Relaxed structures from a DFT study of interstitial O at the As core of the Lomer edge dislocation in GaAs (F-43m)

They can include metastable forms and reference structures, such as a clean host or a free molecule. Learned potentials proposed many of the starting structures, and made any amorphous part.

The defect in the dipole's cell (As280Ga280O), relaxed in r2SCAN:
561
Lattice="19.9079 -20.1493 -2.0116 19.9108 20.1493 1.9971 0 0 16.0337" pbc="T T T"
Ga 19.929 -18.005 -0.008
As 22.025 -16.572 -0.009
As 18.049 -16.517 -0.008
Ga 20.422 -12.259 -0.009
Ga 24.417 -12.299 -0.009
Ga 16.526 -12.148 -0.008
Ga 12.606 -11.994 -0.015
As 26.503 -10.909 -0.008
As 18.516 -10.759 -0.008
As 22.44 -10.826 -0.01
As 10.585 -10.698 -0.015
As 14.616 -10.688 -0.011
Ga 8.642 -6.664 -0.006
Ga 12.601 -6.679 -0.005
Ga 16.512 -6.552 -0.014
Ga 20.385 -6.472 -0.014
Ga 24.392 -6.507 0
Ga 28.514 -6.453 0.017
Ga 32.601 -6.409 0.006
As 10.627 -5.354 -0.006
As 6.737 -5.211 -0.005
As 14.511 -5.224 -0.007
As 26.414 -5.08 0.048
As 18.379 -5.02 -0.019
As 22.349 -5.034 -0.014
As 34.688 -4.97 -0.011
As 30.563 -4.922 0.02
Ga 9.408 -1.233 -0.006
Ga 11.843 -1.235 -0.004
Ga 5.551 -0.817 -0.002
Ga 15.692 -0.817 -0.007
Ga 1.53 -0.737 -0.001
Ga 19.72 -0.712 -0.014
Ga 23.781 -0.718 -0.031
Ga 27.85 -0.663 -0.042
Ga 37.307 -0.695 -0.015
Ga 33.212 -0.624 -0.012
As 19.538 -19.405 1.997
Ga 22.238 -15.15 1.995
Ga 18.268 -15.101 1.996
As 24.33 -13.752 1.994
As 20.308 -13.681 1.995
As 16.454 -13.524 1.999
Ga 10.596 -9.357 1.999
Ga 18.522 -9.361 1.995
Ga 22.441 -9.385 1.997
Ga 26.495 -9.425 1.999
Ga 14.617 -9.338 1.995
As 8.615 -8.002 2
As 12.608 -8.032 1.997
As 24.457 -7.961 2.002
As 16.572 -7.93 1.992
As 20.468 -7.901 1.992
As 28.521 -7.929 2.014
Ga 10.622 -4.025 2
Ga 6.85 -3.853 2
Ga 14.392 -3.863 1.999
Ga 18.174 -3.614 1.992
Ga 22.137 -3.602 1.991
Ga 26.228 -3.55 1.995
Ga 34.818 -3.515 1.991
Ga 30.525 -3.382 1.991
As 8.799 -2.506 1.998
As 12.447 -2.509 2.001
As 5.122 -2.208 2.002
As 16.117 -2.212 1.997
As 20.063 -2.134 1.989
As 24.062 -2.126 1.992
As 36.978 -2.112 1.99
As 28.209 -2.037 1.994
As 32.811 -2.026 1.992
Ga 8.176 1.907 2.001
Ga 13.051 1.909 1.997
Ga 4.039 2.096 2.003
Ga 17.178 2.11 1.996
Ga 21.186 2.165 1.987
Ga 25.097 2.207 1.968
Ga 35.898 2.203 1.99
Ga 28.758 2.672 1.995
Ga 32.229 2.673 1.988
As 10.612 3.098 1.999
As 6.228 3.459 2.001
As 14.989 3.472 1.998
As 19.082 3.611 1.998
As 23.041 3.678 1.998
As 26.738 3.928 1.987
As 34.253 3.926 1.99
As 30.494 4.268 1.989
Ga 8.593 7.699 2.002
Ga 12.625 7.711 2.004
Ga 16.681 7.906 2.018
Ga 20.66 7.977 2.031
Ga 24.601 8.037 2.001
Ga 28.477 8.138 1.974
As 10.611 9.222 2.004
As 14.606 9.282 2.009
As 18.65 9.392 2.015
As 22.606 9.421 2
As 26.506 9.492 1.997
Ga 24.651 13.603 1.994
Ga 16.758 13.703 1.999
Ga 20.775 13.695 1.998
As 18.822 15.136 1.998
As 22.791 15.126 1.996
Ga 19.929 -18.005 4.001
As 22.025 -16.572 4
As 18.049 -16.517 4.001
Ga 20.417 -12.261 4.001
Ga 24.414 -12.303 3.999
Ga 16.526 -12.144 4.003
Ga 12.607 -11.991 4.012
As 26.5 -10.916 3.998
As 18.516 -10.755 4.002
As 22.434 -10.832 3.999
As 10.586 -10.695 4.015
As 14.617 -10.683 4.006
Ga 8.637 -6.665 4.007
Ga 12.593 -6.683 4.001
Ga 16.5 -6.561 4.001
Ga 20.366 -6.479 4
Ga 24.373 -6.49 3.998
Ga 28.469 -6.406 3.997
Ga 32.575 -6.385 3.997
As 10.62 -5.356 4.005
As 6.733 -5.212 4.006
As 14.501 -5.229 4.002
As 18.36 -5.03 4
As 22.32 -5.034 3.999
As 26.354 -5.002 3.998
As 34.676 -4.965 3.997
As 30.515 -4.87 3.997
Ga 9.403 -1.234 4.004
Ga 11.838 -1.235 4.004
Ga 5.549 -0.818 4.007
Ga 15.685 -0.818 4.002
Ga 1.529 -0.738 4.008
Ga 19.701 -0.731 4.001
Ga 23.723 -0.702 3.999
Ga 37.306 -0.695 3.995
Ga 27.792 -0.632 3.998
Ga 33.209 -0.623 3.996
As 7.747 0.528 4.006
As 13.487 0.531 4.002
As 3.668 0.694 4.008
As 17.559 0.703 4.001
As 21.586 0.765 4
As 25.599 0.828 4
As 35.407 0.815 3.994
As 29.254 1.334 3.997
As 31.742 1.34 3.996
Ga 10.611 4.621 4.004
Ga 6.389 4.898 4.005
Ga 14.828 4.914 4.002
Ga 18.872 5.032 4.001
Ga 22.827 5.082 4.001
Ga 26.649 5.304 3.999
Ga 34.348 5.299 3.996
Ga 30.501 5.567 3.998
As 8.572 6.194 4.004
As 12.646 6.202 4.002
As 16.781 6.43 4.001
As 20.79 6.515 4.001
As 24.65 6.651 3.999
As 28.491 6.828 3.999
As 32.511 6.831 3.997
Ga 10.623 10.713 4.015
Ga 14.63 10.767 4.01
Ga 18.662 10.841 4.003
Ga 22.616 10.818 4
Ga 26.525 10.838 3.998
As 24.571 12.237 3.998
As 12.625 12.257 4.016
As 16.653 12.254 4.004
As 20.669 12.273 4.001
Ga 22.981 16.537 4
Ga 19.004 16.566 4.002
As 21.087 18.008 4
As 19.538 -19.405 6.005
Ga 18.262 -15.102 6.007
Ga 22.234 -15.15 6.005
As 24.327 -13.752 6.004
As 20.303 -13.682 6.006
As 16.447 -13.524 6.007
Ga 18.523 -9.36 6.008
Ga 22.442 -9.385 6.001
Ga 26.495 -9.425 5.997
Ga 10.603 -9.338 6.012
Ga 14.62 -9.332 6.011
As 8.606 -8.007 6.011
As 12.615 -8.02 6.01
As 24.458 -7.961 5.994
As 16.575 -7.926 6.013
As 20.469 -7.901 6.007
As 28.522 -7.929 5.98
Ga 10.623 -4.024 6.009
Ga 6.85 -3.853 6.011
Ga 14.392 -3.864 6.006
Ga 18.174 -3.614 6.009
Ga 22.137 -3.602 6.007
Ga 26.228 -3.55 6.001
Ga 34.818 -3.515 6.002
Ga 30.524 -3.383 6.002
As 8.799 -2.506 6.01
As 12.447 -2.509 6.008
As 5.121 -2.208 6.011
As 16.116 -2.212 6.006
As 20.063 -2.134 6.012
As 24.063 -2.126 6.007
As 36.979 -2.113 5.999
As 28.21 -2.037 6.002
As 32.811 -2.026 6
Ga 8.176 1.906 6.01
Ga 13.051 1.909 6.007
Ga 4.039 2.095 6.012
Ga 17.178 2.11 6.005
Ga 21.186 2.165 6.013
Ga 25.097 2.206 6.033
Ga 35.898 2.203 5.999
Ga 28.758 2.672 6
Ga 32.23 2.673 6.005
As 10.612 3.097 6.008
As 6.228 3.458 6.01
As 14.989 3.471 6.006
As 19.083 3.611 6.004
As 23.041 3.678 6.003
As 26.738 3.928 6.011
As 34.253 3.926 6.002
As 30.494 4.268 6.006
Ga 8.591 7.692 6.009
Ga 12.629 7.702 6.005
Ga 16.685 7.901 5.988
Ga 20.662 7.977 5.971
Ga 24.602 8.037 5.997
Ga 28.478 8.139 6.022
As 10.615 9.207 6.008
As 14.611 9.272 5.999
As 18.652 9.39 5.99
As 22.607 9.422 5.999
As 26.506 9.493 6
Ga 24.647 13.603 6.004
Ga 16.75 13.704 6.008
Ga 20.77 13.695 6.004
As 18.815 15.137 6.006
As 22.786 15.126 6.005
As 26.414 -5.08 7.948
Ga 22.754 5.214 7.908
Ga 19.921 -18.004 8.009
As 22.02 -16.572 8.009
As 18.037 -16.519 8.01
Ga 20.42 -12.259 8.01
Ga 24.416 -12.299 8.007
Ga 16.525 -12.146 8.012
Ga 12.604 -11.989 8.016
As 26.502 -10.908 8.004
As 18.515 -10.759 8.011
As 22.439 -10.826 8.008
As 10.587 -10.686 8.015
As 14.616 -10.686 8.013
Ga 8.638 -6.665 8.015
Ga 12.603 -6.674 8.014
Ga 16.514 -6.549 8.019
Ga 20.384 -6.472 8.014
Ga 24.393 -6.506 7.996
Ga 28.514 -6.453 7.978
Ga 32.604 -6.413 7.985
As 10.623 -5.355 8.014
As 6.734 -5.213 8.016
As 14.512 -5.22 8.015
As 18.38 -5.018 8.021
As 22.349 -5.035 8.011
As 34.691 -4.975 8.001
As 30.565 -4.925 7.972
Ga 9.408 -1.233 8.014
Ga 11.843 -1.234 8.013
Ga 5.551 -0.817 8.015
Ga 15.692 -0.818 8.011
Ga 1.53 -0.737 8.016
Ga 19.72 -0.712 8.015
Ga 23.78 -0.719 8.03
Ga 27.85 -0.664 8.038
Ga 37.307 -0.696 8.003
Ga 33.212 -0.624 8.004
As 7.75 0.527 8.015
As 13.491 0.532 8.013
As 3.668 0.693 8.016
As 17.561 0.708 8.014
As 21.59 0.797 8.046
As 35.406 0.814 8.002
As 29.247 1.333 8.007
As 31.734 1.335 8.01
Ga 10.605 4.62 8.012
Ga 6.386 4.898 8.015
Ga 14.811 4.917 8.006
Ga 18.81 5.096 7.956
Ga 34.34 5.3 8.007
Ga 30.476 5.55 8.025
As 8.569 6.194 8.014
As 12.636 6.205 8.012
As 16.737 6.465 7.991
As 20.724 6.582 7.967
As 24.659 6.662 7.998
As 28.449 6.787 8.031
As 32.49 6.816 8.015
Ga 10.624 10.712 8.001
Ga 14.637 10.757 8
Ga 18.67 10.82 8.002
Ga 22.606 10.814 8.003
Ga 26.512 10.831 8.01
As 16.661 12.242 8.006
As 24.563 12.234 8.007
As 12.63 12.252 7.998
As 20.664 12.271 8.006
Ga 22.98 16.536 8.009
Ga 19.005 16.564 8.011
As 21.087 18.008 8.009
As 25.593 0.855 8.082
Ga 26.612 5.226 8.069
Ga 26.37 -3.66 9.935
As 24.274 -2.258 9.944
As 28.395 -2.189 9.93
Ga 21.021 2.392 9.893
As 22.882 3.889 9.913
As 19.54 -19.406 10.013
Ga 18.261 -15.103 10.013
Ga 22.234 -15.149 10.013
As 20.303 -13.682 10.013
As 24.327 -13.75 10.011
As 16.446 -13.526 10.015
Ga 18.526 -9.363 10.015
Ga 22.453 -9.381 10.012
Ga 26.506 -9.421 10.007
Ga 10.602 -9.338 10.017
Ga 14.62 -9.334 10.016
As 8.605 -8.008 10.018
As 12.616 -8.021 10.017
As 24.473 -7.955 10.008
As 16.577 -7.931 10.017
As 20.474 -7.906 10.013
As 28.527 -7.916 10.005
Ga 10.637 -4.022 10.018
Ga 6.858 -3.851 10.02
Ga 14.417 -3.853 10.02
Ga 18.23 -3.591 10.029
Ga 22.243 -3.609 10.031
Ga 30.606 -3.454 9.966
Ga 34.838 -3.522 10.008
As 8.811 -2.505 10.021
As 12.464 -2.506 10.016
As 5.128 -2.208 10.02
As 16.154 -2.206 10.016
As 20.158 -2.125 10.015
As 36.99 -2.116 10.007
As 32.837 -2.043 10.002
Ga 8.174 1.907 10.019
Ga 13.039 1.908 10.018
Ga 4.036 2.096 10.02
Ga 17.141 2.114 10.011
Ga 35.88 2.203 10.009
Ga 24.743 2.289 9.998
Ga 32.197 2.685 10.012
As 10.606 3.098 10.018
As 6.225 3.459 10.019
As 14.964 3.478 10.016
As 18.949 3.719 9.971
As 34.23 3.926 10.01
As 30.412 4.23 10.023
Ga 8.591 7.699 10.015
Ga 12.622 7.712 10.013
Ga 16.678 7.903 10.006
Ga 20.657 7.967 9.997
Ga 24.576 8.03 10.009
Ga 28.479 8.155 10.014
As 10.609 9.223 10.013
As 14.604 9.281 10.01
As 18.649 9.385 10.008
As 22.593 9.423 10.008
As 26.49 9.484 10.012
Ga 24.647 13.601 10.013
Ga 16.761 13.695 10.013
Ga 20.773 13.69 10.013
As 18.821 15.133 10.014
As 22.788 15.124 10.013
Ga 28.701 2.581 10.06
As 26.633 3.797 10.09
Ga 19.922 -18.004 12.017
As 22.021 -16.572 12.016
As 18.037 -16.519 12.017
Ga 20.422 -12.259 12.017
Ga 24.419 -12.298 12.015
Ga 16.525 -12.147 12.018
Ga 12.605 -11.99 12.016
As 26.504 -10.906 12.015
As 18.517 -10.76 12.018
As 22.441 -10.826 12.015
As 10.588 -10.687 12.02
As 14.616 -10.687 12.017
Ga 8.641 -6.665 12.021
Ga 12.605 -6.675 12.02
Ga 16.514 -6.554 12.019
Ga 20.389 -6.481 12.017
Ga 24.425 -6.498 12.015
Ga 28.513 -6.429 12.014
Ga 32.596 -6.401 12.014
As 10.627 -5.356 12.021
As 6.735 -5.214 12.022
As 14.515 -5.222 12.02
As 22.364 -5.058 12.016
As 18.386 -5.03 12.018
As 26.426 -5.031 12.014
As 34.693 -4.974 12.013
As 30.565 -4.898 12.013
Ga 9.422 -1.225 12.021
Ga 11.863 -1.231 12.021
Ga 24.766 -1.075 12.017
Ga 28.076 -0.965 12.015
Ga 5.554 -0.816 12.023
Ga 15.748 -0.804 12.019
Ga 1.533 -0.737 12.024
Ga 19.852 -0.717 12.018
Ga 37.31 -0.695 12.011
Ga 33.209 -0.634 12.012
O 26.411 -0.294 12.011
As 7.754 0.527 12.023
As 13.518 0.534 12.02
As 3.671 0.694 12.024
As 17.636 0.731 12.019
As 35.405 0.807 12.011
As 23.837 1.12 12.016
As 21.383 1.222 12.017
As 29.285 1.197 12.014
As 31.748 1.331 12.013
Ga 10.602 4.625 12.021
Ga 6.385 4.9 12.023
Ga 14.801 4.922 12.019
Ga 18.809 5.094 12.018
Ga 22.742 5.173 12.017
Ga 26.616 5.281 12.015
Ga 34.338 5.3 12.012
Ga 30.475 5.552 12.014
As 8.567 6.199 12.021
As 12.629 6.213 12.02
As 16.732 6.465 12.019
As 20.727 6.572 12.018
As 24.631 6.657 12.016
As 28.462 6.812 12.015
As 32.489 6.816 12.013
Ga 10.625 10.721 12.018
Ga 14.633 10.762 12.018
Ga 18.669 10.818 12.019
Ga 22.603 10.811 12.017
Ga 26.51 10.829 12.016
As 16.661 12.241 12.019
As 24.561 12.231 12.016
As 12.63 12.261 12.016
As 20.663 12.27 12.018
Ga 22.986 16.535 12.018
Ga 19.013 16.562 12.019
As 21.094 18.007 12.018
As 26.632 3.797 13.941
As 19.538 -19.405 14.022
Ga 18.263 -15.102 14.02
Ga 22.236 -15.149 14.02
As 20.305 -13.682 14.02
As 24.329 -13.75 14.019
As 16.448 -13.526 14.022
Ga 18.526 -9.364 14.022
Ga 22.453 -9.381 14.019
Ga 26.506 -9.421 14.022
Ga 10.604 -9.339 14.023
Ga 14.621 -9.335 14.021
As 8.607 -8.007 14.025
As 12.617 -8.022 14.023
As 24.473 -7.956 14.021
As 16.577 -7.932 14.02
As 20.474 -7.906 14.021
As 28.527 -7.916 14.024
Ga 10.638 -4.022 14.024
Ga 6.859 -3.851 14.024
Ga 14.416 -3.855 14.022
Ga 18.23 -3.591 14.006
Ga 22.243 -3.608 13.999
Ga 34.837 -3.519 14.017
As 8.812 -2.506 14.021
As 12.465 -2.506 14.026
As 5.129 -2.208 14.027
As 16.153 -2.208 14.022
As 20.158 -2.125 14.02
As 36.99 -2.115 14.015
As 32.836 -2.04 14.022
Ga 8.174 1.908 14.027
Ga 13.039 1.909 14.021
Ga 4.036 2.097 14.029
Ga 17.141 2.115 14.026
Ga 35.88 2.203 14.013
Ga 24.743 2.289 14.034
Ga 28.7 2.581 13.968
Ga 32.197 2.684 14.014
As 10.606 3.099 14.024
As 6.226 3.46 14.027
As 14.963 3.48 14.024
As 34.23 3.925 14.015
As 30.412 4.23 14.004
Ga 8.592 7.701 14.026
Ga 12.622 7.713 14.027
Ga 16.678 7.904 14.031
Ga 20.657 7.967 14.038
Ga 24.577 8.03 14.024
Ga 28.479 8.154 14.016
As 10.61 9.225 14.026
As 14.605 9.282 14.027
As 18.649 9.386 14.029
As 22.594 9.423 14.024
As 26.491 9.483 14.02
Ga 24.648 13.6 14.02
Ga 16.762 13.695 14.025
Ga 20.774 13.69 14.023
As 18.823 15.133 14.023
As 22.789 15.124 14.022
Ga 26.371 -3.662 14.094
Ga 30.606 -3.452 14.059
As 24.277 -2.259 14.089
As 28.394 -2.187 14.1
Ga 21.021 2.393 14.141
As 18.949 3.721 14.065
As 22.882 3.889 14.122
As 7.75 0.527 16.03
As 13.49 0.532 16.026
As 3.669 0.694 16.033
As 17.561 0.709 16.022
As 21.59 0.798 15.988
As 35.405 0.814 16.02
As 25.594 0.857 15.952
As 29.247 1.334 16.021
As 31.734 1.335 16.017
Ga 10.605 4.624 16.03
Ga 6.387 4.9 16.031
Ga 14.809 4.92 16.034
Ga 26.611 5.225 15.961
Ga 34.341 5.298 16.018
Ga 30.475 5.549 16.002
As 8.569 6.198 16.03
As 12.634 6.211 16.031
As 16.736 6.468 16.048
As 24.658 6.662 16.034
As 28.449 6.786 15.999
As 32.49 6.814 16.011
Ga 10.625 10.721 16.033
Ga 14.635 10.763 16.034
Ga 18.67 10.82 16.036
Ga 22.606 10.813 16.03
Ga 26.513 10.83 16.022
As 16.662 12.243 16.032
As 24.564 12.233 16.025
As 12.63 12.261 16.035
As 20.665 12.271 16.029
Ga 22.987 16.537 16.025
Ga 19.013 16.564 16.027
As 21.094 18.008 16.025
Ga 18.809 5.097 16.08
Ga 22.754 5.214 16.127
As 20.724 6.583 16.068
